First-principles data

## ordered In0.5Ga0.5Sb(11-20) slab [P3m1], 4.5 Å thick
DFT (PBEsol) results
conduction band minimum below the vacuum level: 3.81 eV

## C2N2Nb3Zr [P3m1]
r2SCAN meta-GGA results
DOS near EF (about ±0.4 eV): 0.349 states/eV per atom